Calculated properties

compound; symmetry; system; method; remark; result
missing N atom at the 180° domain boundary on (21-30) in wurtzite-phase AlN; -; kinked IDB*, kink spacing 2½ cells, migrating by kink motion, charge state +1, one defect per 82 Å² of wall; HSE06 on r2SCAN+rVV10 geometries; "not checked against measurements; uncorrected for its images' field, which can attract the wall"; "Eb to the domain wall (positive if attractive) 0.216 eV; absolute value of the defect energy difference between the two domains 0.000 eV"
CuAu-type In0.5Ga0.5As; -; V(Ga)–H(i) complex, In and Ga in alternate (001) planes (the real alloy is mostly random), charge -2, atom: As with 1 Ga at 2.42 Å and 2 In at 2.60 Å, 2.3 Å from the defect; r2SCAN ΔSCF; "such values missed their lab check; one k-point can split like atoms by about 0.3 eV"; "change in arsenic 3d binding energy from its perfect-crystal value -0.99 eV; initial-state component of the arsenic 3d XPS chemical shift, referenced to the defect-free host -0.97 eV; final-state contribution to the As 3d core-level shift relative to the perfect crystal -0.02 eV"
baddeleyite-type HfO2; -; Hf(i) center, charge -1, spin 1/2, about C1 symmetry, nucleus: Hf with 6 O at 2.11 to 2.50 Å and 3 Hf at 2.61 to 2.84 Å, part of the defect and with the most spin; PBEsol on HSE06 geometries; -; net unpaired spin inside the atomic Voronoi polyhedron 0.210 electrons
substrate-free ZrO2 film with a thickness of 8 cation layers, cut parallel to the (011) plane of the polar Pca21 crystal; -; polar axis along c, 1 H2O adsorbed on each surface per 38 Å² cell; r2SCAN+rVV10; "not checked against measurements; it may have no barrier to the lower form; only metastable"; "expansion (+) or contraction (−) of the 1–2 cation layer spacing relative to bulk (numbering starts at the face the polarization points toward) -18.7 %; expansion (+) or contraction (−) of the 2–3 cation layer spacing relative to bulk (numbering starts at the face the polarization points toward) 11.1 %; expansion (+) or contraction (−) of the 3–4 cation layer spacing relative to bulk (numbering starts at the face the polarization points toward) -3.7 %; expansion (+) or contraction (−) of the 4–5 cation layer spacing relative to bulk (numbering starts at the face the polarization points toward) 5.6 %; expansion (+) or contraction (−) of the 5–6 cation layer spacing relative to bulk (numbering starts at the face the polarization points toward) -5.2 %; expansion (+) or contraction (−) of the 6–7 cation layer spacing relative to bulk (numbering starts at the face the polarization points toward) 7.6 %"
SiFI3(ads) → SiI3(ads) + F(ads) on Si-terminated RhSi(011) (MnP type, axes b < a < c); -; -; harmonic transition-state theory on RPBE//rev-vdW-DF2; "the path may rise further; only an estimate, as no saddle converged; a reactant or product has no intact minimum; further bonds break past the saddle; the reactant is unbound in this method, so this means little"; "decadic logarithm of the forward rate coefficient in s⁻¹ at 200 °C 7.6; decadic logarithm of the forward rate coefficient in s⁻¹ at 300 °C 8.5; decadic logarithm of the forward rate coefficient in s⁻¹ at 400 °C 9.1"
MoOBr adsorbed on Mo/N-terminated β-Mo2N(001); -; -; detailed balance with unit sticking on RPBE//rev-vdW-DF2; the same calculation in rev-vdW-DF2 missed its lab check on binding energies; "common logarithm of the desorption rate coefficient k_des in s⁻¹ at 200 °C -27.6; common logarithm of the desorption rate coefficient k_des in s⁻¹ at 300 °C -19.5; common logarithm of the desorption rate coefficient k_des in s⁻¹ at 400 °C -13.9"
cubic PtAl2; Fm-3m; V_Al–N complex, N coordinated by 4 Al, one Pt displaced from its lattice site onto the Al sublattice, vacancy formation energy included, N from NH3 releasing H2, elemental Al reference; RPBE on rescaled r2SCAN geometries; not checked against measurements; "heat of solution without zero-point correction 3.61 eV; ΔE_sol (with r2SCAN ZPE correction) 3.19 eV"
boron diffusion from below toward the Ta(110) surface; -; 1.6 × 10¹⁴ B atoms/cm², migration from the most favorable site 2.15–4.3 Å deep to the most favorable one no deeper than 2.15 Å; RPBE on rescaled rev-vdW-DF2 geometries; not checked against measurements; energy barrier for the entire pathway, neglecting zero-point vibrational energy 1.34 eV